Calculated properties

Rb2BaThO4 (P2/m) by r2SCAN -> closest Th–O contact distance 2.27 angstrom, closest Ba–O contact distance 2.66 angstrom, closest Rb–O contact distance 2.90 angstrom
NaGe3As3 (Pmc21) by r2SCAN+rVV10 -> formation energy from the elements -0.20 eV/atom
IrCuSiS₄ (No. 74) by r2SCAN -> electron effective mass for density of states calculations 0.48 m₀, effective density of states at the conduction band edge at 300 K 8.3e+18 cm^-3, E_CB2 − E_CB1 0.25 eV, hole mass 1.2 m₀, hole DOS mass mdh 4.2 m₀, valence-band effective DOS at 300 K 2.2e+20 cm^-3
NpTh₃N₆ (No. 148) by r2SCAN -> electron eff. mass (ab plane) 6.8 m₀, effective electron mass in the c direction 6.2 m₀
Zr₂KTe₆ (No. 38) by r2SCAN+rVV10 -> optical dielectric constant (real part, 633 nm) 6.3, imaginary relative permittivity (2nk) at 633 nm 5.9
VSc₂B₆ (No. 191) by r2SCAN -> formation energy from the elements -0.88 eV/atom
Mn₂LaSi₃ (No. 63) by r2SCAN -> mean atoms-in-molecules (AIM) basin volume for La 21.4 Å3, mean atoms-in-molecules (AIM) basin volume for Mn 12.3 Å3, mean atoms-in-molecules (AIM) basin volume for Si 17.0 Å3
Np₃LiNa₄N₈ (No. 166) by r2SCAN -> V/N 13.9 Å3/atom
Cs3IrH6 (Fm-3m) by r2SCAN -> dE_g/dP 42.6 meV/GPa, calculated band gap volume deformation potential -1.00 eV, calculated slope of the minimum direct gap vs. ln(V/V0) -1.00 eV, bulk modulus 23.5 GPa
V₄CaO₉ (No. 85) by HSE06 -> calculated minimum direct band gap 3.98 eV
Ca₄SiN (No. 63) by r2SCAN+rVV10 -> normalized volume derivative of the magnetic moment, (V/M)(dM/dV) 0.09, bulk modulus 27.5 GPa
orthorhombic Cu₃Ge by r2SCAN -> avg. Bader charge (Cu) 0.04 e, avg. Bader charge (Ge) -0.12 e